Simulation summary

* TiNi2Pt (space group Fm-3m): SevenNet-0 (machine-learned potential) cell volume per atom 13 A^3/atom
* TiSi3Ru4 (space group Im-3m): DFT-PBEsol bulk modulus B0 277 GPa